crystal  method  spin moment of hafnium [Bohr magnetons]  spin moment of manganese [Bohr magnetons]
C14 HfMn2  r2SCAN+D3  0.21  3.10